crystal; symmetry; system; method; remark; calculated electronic band gap [eV]
NbNi₇; Fm-3m; -; DFT-HSE06; -; 0.00
NaBaVF₆; P312; -0.5% isotropic strain within the (0001) plane; rSCAN; doubtful: the k-points may have missed a band edge, or a crossing of bands; 1.08
IrPt₈; I4/mmm; -; DFT (LDA); -; 0.00
ScBiO4; Cmmm; -; DSH; -; 2.83